Calculated properties

Compound, Space group, Case, Theory, Result
triclinic magnesium nickel manganese oxide Mg8Ni3Mn2O13, "P1, triclinic", (13-2)-oriented surface, r²SCAN, γ_surf 1.0 J m-2
tetragonal Fe-Co compound Fe3Co4, "I4/mmm, tetragonal", -, GGA-PBEsol, smallest principal value of the phonon-limited resistivity tensor at 300 K 2.33 μΩ-cm; average phonon-limited current spin polarization 96 %; magnitude of the mean phonon-limited current spin polarization 96 %; maximum current spin polarization in any direction (electron–phonon scattering only) 98 %
BaCaHg4, P6/mmm, spin-orbit: if heavy, "Eliashberg theory (on r2SCAN's linear response, with PBEsol's spin-orbit correction)", "superconducting T_c within the isotropic approximation to Eliashberg theory 1.3 K; r2SCAN superconducting critical temperature from the anisotropic Eliashberg equations with any spin–orbit coupling (SOC) correction applied 1.9 K; electron-phonon mass enhancement parameter λ 0.65; α²F-weighted log-average phonon energy from r2SCAN, including any correction for SOC 5.8 meV; Sommerfeld constant from r2SCAN with any spin-orbit coupling correction included 15.81 mJ/(mol K²); defect-free London length λ_L calculated with r2SCAN, including the spin-orbit correction if any 82 nm"
hexagonal rhenium ruthenium boride ReRuB2, "P-6m2, hexagonal", -, r²SCAN, density 12.42 g/cm^3; energy above the convex hull of competing phases 69 meV/atom; cohesive energy E_c 6.80 eV/atom; electronic DOS g(E_F) 0.42 per eV per atom
orthorhombic strontium chromium rhodium oxide SrCrRhO4, "Pnma, orthorhombic", -, r²SCAN, shear modulus G 98 GPa; Young's modulus 251 GPa
LaB6, Pm-3m, -, "r2SCAN, for the best-conducting or the mean polarisation", E_pl of the lowest plasmon mode (best-conducting or average polarization) 1.76 eV
trigonal Ca11Li2S14Si4, "P-3m1, trigonal", -, "r2SCAN+rVV10 with independent particles and HSE06's gap, at long wavelengths", long-wavelength birefringence in the independent-particle approximation 0.024; independent-particle refractive index in the long-wavelength limit 2.30
rhombohedral platinum gallium telluride PtGa2Te2, "R-3m, rhombohedral", -, r²SCAN, density 7.90 g/cm^3; energy above the convex hull of competing phases 160 meV/atom; cohesive energy E_c 3.55 eV/atom; electronic DOS g(E_F) 0.22 per eV per atom
monoclinic As2HLa2P3Si2, "P2_1, monoclinic", -, r²SCAN, B_0 66 GPa
triclinic AsCF7O, "P-1, triclinic", -, rev-vdW-DF2, density 2.84 g/cm^3; energy above the convex hull of competing phases 25 meV/atom
hexagonal indium titanium nitride InTi3N2, "P6_3/mmc, hexagonal", -, "phonons alone in r2SCAN, at 300 K", "r2SCAN electron mean free path at 300 K, including any spin-orbit correction 2.7 nm; phonon-limited electrical resistivity at 300 K 76.73 μΩ-cm"
tetragonal AlIrO3SbSr2, "P4/nmm, tetragonal", -, r²SCAN, average volume per atom 16 A^3/atom